HISS predicts that a Ga dangling bond with N_3 back-bonding and an added Cl, near the SiO2/GaN interface on the polar faces (0.6 Å into the GaN from interface 1, the Ga face, (0001), of GaN against SiO2) (remark: one site in one model; shallow levels aren't counted; a lower structure may be missing; the passivant also bonds to other atoms; the passivant doesn't stay bonded at the defect; the defect moves or rebonds away from this site) has a stable charge with the Fermi level at the VBM of GaN of 2 e and a stable charge with the Fermi level at the CBM of GaN of -1 e.
TASK predicts that an N vacancy with added O near the interface of Si3N4 on the polar faces of GaN (1.5 Å into the amorphous Si3N4 from interface 1, the Ga face, (0001), of GaN against Si3N4) (remark: one site in one model; shallow levels aren't counted; the defect moves or rebonds away from this site) has a stable charge with the Fermi level at the VBM of GaN of 1 e and a stable charge with the Fermi level at the CBM of GaN of -1 e.
TASK gives the H-decorated V_N near the interface between Al2O3 and GaN(0001) (1.5 Å into the GaN from interface 1, the Ga face, (0001), of GaN against Al2O3) (remark: one site in one model; shallow levels aren't counted; the passivant doesn't stay bonded at the defect; includes a wider rearrangement of the stack; its depth differs with its charge) a stable charge with the Fermi level at the VBM of GaN of 4 e and a stable charge with the Fermi level at the CBM of GaN of -2 e.
HSE06 predicts that C_N near the interface of pseudomorphic Al0.25Ga0.75N on GaN(0001) (4.2 Å into the GaN from interface 1, the Ga face, (0001), of GaN against Al0.25Ga0.75N) (remark: one site in one model; shallow levels aren't counted) has a stable charge with the Fermi level at the VBM of GaN of 1 e and a stable charge with the Fermi level at the CBM of GaN of -1 e.
TASK gives a near-interface O interstitial at HfO2 on GaN(0001) (0.3 Å into the GaN from interface 1, the Ga face, (0001), of GaN against HfO2, bonded to 1 Ga + 1 N at charge 0, bonded to 1 Ga + 2 Hf at charge -2) (remark: one site in one model; shallow levels aren't counted; the defect moves or rebonds away from this site; its depth differs with its charge) a stable charge with the Fermi level at the VBM of GaN of 0.00 e and a stable charge with the Fermi level at the CBM of GaN of -2 e.